Calculated properties

DD-RSH-CAM run on alpha-GeSe, argon interstitial defect (remark: this charge state isn't settled) finished: Ar–Ge nearest-neighbour bond length for charge +1 = 2.80 Å